Computed values

formula	space group	system	functional	surface energy [J/m^2]
monoclinic La4NiS3	P2/c	(121) facet, non-spin-polarized	r2SCAN meta-GGA	0.66